Simulation summary

orthorhombic ordered Hf$_{0.5}$Zr$_{0.5}$O$_{2}$ in Pmmn, at a pressure of 3 GPa; DFT-PBEsol; distance from Hf to its farthest first-shell neighbor 2.062 Å; relative volume variation -1.477 %